MgIn2SnAs4 (I-42m), (110) surface | r2SCAN+rVV10 | E_surf: 0.74 J/m²
Ca3GeN (Pm-3m), (310) surface | DFT-r2SCAN | E_surf: 0.90 J/m²
tetragonal CrHg11Mg4S16(0 0 1) surface (I-42m) | r2SCAN+rVV10 | E_surf: 0.50 J/m²
orthorhombic AlCo2Lu2(0 1 3) surface (Immm) | DFT-r2SCAN | E_surf: 1.57 J/m²
monoclinic Ag2Mo2O7 (P21/c), (010) surface | DFT-r2SCAN | E_surf: 0.41 J/m²
orthorhombic IrNb36Si23(1 1 1) surface (Pmm2) | DFT-r2SCAN | E_surf: 2.42 J/m²
tetragonal AlCu3S4(2 1 1) surface (I-42m) | DFT-r2SCAN | E_surf: 0.68 J/m²
rhombohedral ScCoCa3O6(01-11) surface (R-3c), NSP calculation | DFT-r2SCAN (remark: may be polar) | E_surf: 1.69 J/m²
ZnMn3N antiperovskite(3 1 0) surface | DFT-r2SCAN | E_surf: 1.65 J/m²
orthorhombic AuLa2Si3(1 0 0) surface (Fmmm) | DFT-r2SCAN | E_surf: 1.23 J/m²
monoclinic ordered TiGe0.5Si0.5(1 0 0) surface (P21/m) | DFT-r2SCAN | E_surf: 1.64 J/m²
tetragonal AgZr2(0 0 1) surface (I4/mmm) | DFT-r2SCAN | E_surf: 1.37 J/m²
LiSbO3 (Pnna), (012) surface | DFT-r2SCAN | E_surf: 1.29 J/m²
orthorhombic SnTi12Sb3(1 0 3) surface (Pmmm) | DFT-r2SCAN | E_surf: 1.68 J/m²
monoclinic NiTa2Si2(0 0 1) surface (C2/m), NSP calculation | DFT-r2SCAN | E_surf: 2.41 J/m²
K2Cu2SnTe4 (Ibam), (112) surface | r2SCAN+rVV10 | E_surf: 0.28 J/m²
triclinic Al16Ag15NaTe8Se24(1 1 2) surface (P1) | DFT-r2SCAN | E_surf: 0.38 J/m²
rhombohedral Ca3UO6 (tricalcium uranate) (R-3), (01-12) surface | DFT-r2SCAN | E_surf: 1.02 J/m²
tetragonal ordered Sn0.5Ge0.5S2(1 1 2) surface (I-4) | DFT-r2SCAN | E_surf: 0.36 J/m²
hexagonal Hg3Ho(21-30) surface (P63/mmc) | DFT-r2SCAN (remark: perhaps lowered by a distortion) | E_surf: 0.74 J/m²
Zn7In8SnP8S8 (P1), (-341) surface | DFT-r2SCAN (remark: may be polar) | E_surf: 0.64 J/m²
monoclinic Hg3Tl2Se4(1 0 1) surface (C2/c) | r2SCAN+rVV10 | E_surf: 0.38 J/m²
monoclinic Ga2SrAs2(1 1 0) surface (P2/m) | DFT-r2SCAN | E_surf: 0.64 J/m²
cubic Ni3Nb3C(1 0 0) surface (Fd-3m) | DFT-r2SCAN | E_surf: 2.67 J/m²
monoclinic RuGe2(1 1 1) surface (C2/m) | RPBE | E_surf: 1.05 J/m²
WMn8Ni9Al18 (C2/m), (11-1) surface | DFT-r2SCAN | E_surf: 1.65 J/m²
rhombohedral Hf3O(10-10) surface (R-3c) | r2SCAN+rVV10 | E_surf: 2.39 J/m²
orthorhombic Lu3GeSe2(0 0 1) surface (Immm) | r2SCAN+rVV10 | E_surf: 1.07 J/m²
cubic Ga26BiN27(1 0 0) surface (Fm-3m) | DFT-r2SCAN | E_surf: 0.45 J/m²
GdPd2Al3 (P6/mmm), (21-30) surface | DFT-r2SCAN | E_surf: 1.56 J/m²
monoclinic AsTe2(2 0 -1) surface (C2/m) | r2SCAN+D4 | E_surf: 0.17 J/m²
orthorhombic Sn8Hf7SiO32(0 1 0) surface (Fmmm) | DFT-r2SCAN | E_surf: 1.23 J/m²